Simulation summary

MACE-MPA-0 (machine-learned potential) predicts that Al4Cu2AgIr in P3m1 (ε_[0001] = -0.8%, uniaxial) has a mean atomic volume of 15 Å³/atom.

optB88-vdW predicts that Co2La2Mg in Cmmm (spin polarisation off) (remark: doubtful: it includes the strain energy of another functional's geometry) has an energy difference ΔE relative to the calculation started from ferromagnetic (FM) order of 14.55 meV per Co atom.

vdW-DF3-opt2 predicts that Ta2Zr3Hf3N2 in Fmmm (keeping the Zr3Ti3Ta2N2 lattice) has a density of states within about 0.2 eV of the Fermi energy of 0.638 states/eV per atom.

r2SCAN meta-GGA predicts that Al3CuCo2 in P4/mmm (+1.5% (100) biaxial strain) has a mean atomic volume of 12 Å³/atom.